Computed values

## a-SiO2 surface at a coverage of 4.1 Si-CH3 nm⁻², etch step (*O)2Si(CH3)2 + H2O(g) → (*O)2Si(CH3)(OH) + CH4(g) (H2O replacing CH3), at the Si atom initially bonded to two O (1.64, 1.65 Å) and two C (1.84, 1.85 Å), 1.85 Å bond cleaved, 1.45 nm² surface cell
r2SCAN+rVV10 results
remark: not checked against measurements; a better way to the gas may need less; may include the release of crowding strain; one patch of a glass that a learned potential made; one site of one small amorphous model
E_des of the gaseous product: 0.27 eV

## hydroxylated monoclinic-phase HfO2 (-111), OH site density 2.3 per nm² terminal plus 2.3 per nm² bridging, reaction O-H* + Hf(NEt2)4 → O-Hf(NEt2)3* + HNEt2 (first ligand exchange), in-plane supercell area 1.31 nm²
RPBE//r2SCAN+rVV10 results
remark: not checked against measurements; includes a rearrangement after desorption
desorption energy of the volatile product: -0.91 eV

## otherwise bare Ge(001)-(2×1) strained −3.0% in plane, reaction H* + H* → H2(g) (recombinative desorption) at neighbouring atoms of two dimers in one row (Ge-H and Ge-H), in-plane supercell area 2.41 nm²
RPBE//r2SCAN+rVV10 results
remark: not checked against measurements; a state with two lone dangling bonds may have a lower, spin-polarized form; includes a rearrangement after desorption
desorption energy of the volatile product: -0.24 eV

## H-covered Si(001)-2×1, reaction H* + H* → H2(g) (recombinative desorption; both atoms leave one Si atom) with both atoms from the first of two neighbouring top atoms that aren't dimerised (SiH-H and GeH-H), 2.36 nm² cell
ωB97M-V//r2SCAN+rVV10 with a CCSD(T) cluster correction results
remark: not checked against measurements; includes a rearrangement after desorption
desorption energy of the volatile product: -0.25 eV

## (0001) surface of ruthenium carrying 4.0 F per nm² on the terrace, etch step *RuO3 + *F → RuO3F(g) (the Ru is an adatom, and takes F from the terrace), 1.01 nm² slab cell
r2SCAN+rVV10 results
remark: not checked against measurements; other bonds change too; the open-shell product is less sure; the path was followed in a higher electronic state
energy to desorb the gaseous product: 5.77 eV

## otherwise clean Si(001)-2x1, the first atom's dimer partner being one Ga atom, reaction H* + H* → H2(g) (recombinative desorption) at neighbouring atoms of two dimers in one row (Si-H and Si-H), in-plane supercell area 2.36 nm²
HSE06-D3(BJ)//r2SCAN+rVV10 results
remark: not checked against measurements; a bare dimer is flat rather than buckled in some state; includes a rearrangement after desorption
desorption energy of the volatile product: -0.07 eV

## bare NiO(100), etch step *Ni + *OH + HBr(g) → *Ni-Br + H2O(g) (HBr turning OH into H2O; once the site has reacted with 1 HBr), 1.38 nm² cell
ωB97M-V//r2SCAN+rVV10 results
remark: not checked against measurements; includes a rearrangement after desorption; no Hubbard U
energy to desorb the gaseous product: -0.18 eV

## H-covered Si(001)-2×1, with its top three layers of Ge, reaction H* + H* → H2(g) (recombinative desorption; both atoms leave one Ge atom) with both atoms from the first of two neighbouring top atoms that aren't dimerised (GeH-H and GeH-H), in-plane supercell area 2.36 nm²
ωB97M-V//r2SCAN+rVV10 results
remark: not checked against measurements; includes a rearrangement after desorption
desorption energy of the volatile product: -0.17 eV